DFT results

Crystal	Case	Functional	Remark	Adsorbate net charge from Bader charge analysis [e]	Change in work function due to adsorption [eV]	Highest harmonic wavenumber of the adsorbate [cm^-1]
(CH3)3CNH2 adsorbed on Ir(111) precovered with 1.9 (Cp) per nm²	1.61 nm² cell	rev-vdW-DF2	the layer has a lower arrangement that the search missed	0.16	-0.45	3314
HCOO adsorbed on the MeCp-precovered Ru(0001) surface (1.9 MeCp/nm²)	simulation cell of 1.59 nm² in the surface plane	rev-vdW-DF2	-	-0.65	-0.07	2916
CH3CH2I adsorbed on Rh(111) precovered with 1.9 acac per nm²	1.57 nm² cell, acac: acetylacetonate	rev-vdW-DF2	-	0.18	-0.30	3041